[PBEsol] VAl2 (P6/mmm): density of states within about 0.2 eV of the Fermi level = 0.929 states/eV per atom, mean Fermi velocity = 2.409 10⁵ m/s, Drude plasma energy (mean over directions) = 3.716 eV, Drude plasma energy (in the basal plane) = 3.677 eV, Drude plasma energy (along c) = 3.792 eV, resistivity times mean free path, ρλ (mean over directions) = 11.22 10⁻¹⁶ Ω m²
[LDA] A15 Mo3Al, constrained to the Mo3Si lattice (remark: doubtful): density of states within about 0.2 eV of the Fermi level = 0.367 states/eV per atom
[r2SCAN+rVV10] W2RuAl5 (P4/mmm): density of states within about 0.2 eV of the Fermi level = 0.521 states/eV per atom
[r2SCAN] Cu3Au-type HfIr3: density of states within about 0.2 eV of the Fermi level = 0.640 states/eV per atom, mean Fermi velocity = 5.155 10⁵ m/s
[PBE] Cu1 Ru1 Ta2 (I4/mmm): density of states within about 0.2 eV of the Fermi level = 0.746 states/eV per atom, mean Fermi velocity = 4.512 10⁵ m/s
[rSCAN] rock-salt LaP (Fm-3m), at 8 GPa: density of states within about 0.2 eV of the Fermi level = 0.081 states/eV per atom
[PBEsol] Rh2 Y1 (Fd-3m): density of states within about 0.2 eV of the Fermi level = 0.556 states/eV per atom, Drude plasma energy (mean over directions) = 3.598 eV, resistivity times mean free path, ρλ (mean over directions) = 16.54 10⁻¹⁶ Ω m²
[r2SCAN] Al1 Co2 Ta1 (P4/mmm): density of states within about 0.2 eV of the Fermi level = 0.647 states/eV per atom, mean Fermi velocity = 4.033 10⁵ m/s, shear modulus (Hill average) = 105.7 GPa, Young's modulus (Hill average) = 273.2 GPa, elastic constant C11 = 344.4 GPa, elastic constant C12 = 162.5 GPa